At the r2SCAN ΔSCF on r2SCAN+rVV10 geometries level, a surface Si atom (bonded to 3 Si, and to Ti of the adsorbate; 0.2 Å below the adsorbate-free surface's top heavy atom) beside the adsorbed product of the step Ti(NMe2)4 → Ti(NMe2)3* + NMe2* on bare Si(100), with buckled dimers (p(2×2)) (coverage 0.85 per nm²) (remark: its lab check passed, but had no case like this; the product may have lower forms) shows a BE(Si 2p3/2) relative to E_vac of the surface prior to adsorption (single-line experimental calibration) of 103.84 eV, a Si 2p3/2 binding energy shift relative to the substrate peak of -0.41 eV, a Si 2p3/2 CLS in the initial-state approximation, relative to the substrate peak of -0.37 eV and a final-state relaxation term in BE(Si 2p3/2) − BE(substrate Si 2p3/2) of -0.04 eV.